Calculations on rock salt GaN with Cr on 16.7% of the cation sites (stress-free, one quasi-random Ga40Cr8N48 cell) with HSE06 on r²SCAN+rVV10 geometries (remark: the same calculation in r2SCAN+rVV10 missed its lab check; an electronic state is unsure) yield an energy above the wurtzite phase of 544.2 meV per formula unit.

With DFT-LDA, we obtain for B1-phase ZnO with Li occupying 16.7% and Ga occupying 16.7% of cation sites (no applied stress, one SQS realization with cell contents Zn₃₂Li₈Ga₈O₄₈) (remark: the same calculation in r2SCAN+rVV10 missed its lab check) an energy above the wurtzite phase of 80.6 meV per formula unit.

With DFT (PBEsol), we obtain for gallium and gadolinium co-doped zinc blende AlN, 4.17 at.% Ga and 4.17 at.% Gd on the cation sublattice (no applied stress, one SQS realization with cell contents Al₄₄Ga₂Gd₂N₄₈) (remark: not checked against measurements) an energy above the wurtzite phase of 45.7 meV per formula unit.

Calculations on B1-phase GaN with Li occupying 4.17% and Si occupying 8.33% of cation sites (no applied stress, one SQS realization with cell contents Ga₄₂Si₄Li₂N₄₈) with HSE06 on r²SCAN+rVV10 geometries (remark: the same calculation in r2SCAN+rVV10 missed its lab check) yield an energy above the wurtzite phase of 877.2 meV per formula unit.

Calculations on Sb-doped layered hexagonal AlN (8.33% of cation sites, layers held flat) (no applied stress, one SQS realization with cell contents Al₄₄Sb₄N₄₈) with r²SCAN+rVV10 (remark: not checked against measurements) yield an energy above the wurtzite phase of 299.5 meV per formula unit.

With r²SCAN+rVV10, we obtain for Zn₀.₆₇Mg₀.₃₃O in the flat-layer P6_3/mmc-type hexagonal structure (planarity imposed), cation sites 4.17% occupied by Si and 4.17% vacant for charge neutrality (no applied stress, one SQS realization with cell contents Zn₂₈Mg₁₆Si₂O₄₈) (remark: not checked against measurements) an energy above the wurtzite phase of 25.9 meV per formula unit.

With DFT (r2SCAN), we obtain for B1-phase GaN with Be occupying 4.17% and Ge occupying 4.17% of cation sites (no applied stress, one SQS realization with cell contents Ga₄₄Be₂Ge₂N₄₈) (remark: the same calculation in r2SCAN+rVV10 missed its lab check) an energy above the wurtzite phase of 940.6 meV per formula unit.

With HSE06 on r²SCAN+rVV10 geometries, we obtain for B1-phase Al₀.₇₅Sc₀.₂₅N with Ca occupying 8.33% and Hf occupying 8.33% of cation sites (no applied stress, one SQS realization with cell contents Al₂₈Sc₁₂Hf₄Ca₄N₄₈) (remark: the same calculation in r2SCAN+rVV10 missed its lab check) an energy above the wurtzite phase of 114.2 meV per formula unit.

Calculations on B1-phase AlN with Sr occupying 4.17% and Hf occupying 4.17% of cation sites (no applied stress, one SQS realization with cell contents Al₄₄Sr₂Hf₂N₄₈) with r²SCAN+rVV10 (remark: this method missed its lab check) yield an energy above the wurtzite phase of 360.2 meV per formula unit.

With DFT (r2SCAN), we obtain for lithium and gallium co-doped zinc blende ZnO, 25 at.% Li and 25 at.% Ga on the cation sublattice (no applied stress, one SQS realization with cell contents Zn₂₄Li₁₂Ga₁₂O₄₈) (remark: not checked against measurements) an energy above the wurtzite phase of 15.5 meV per formula unit.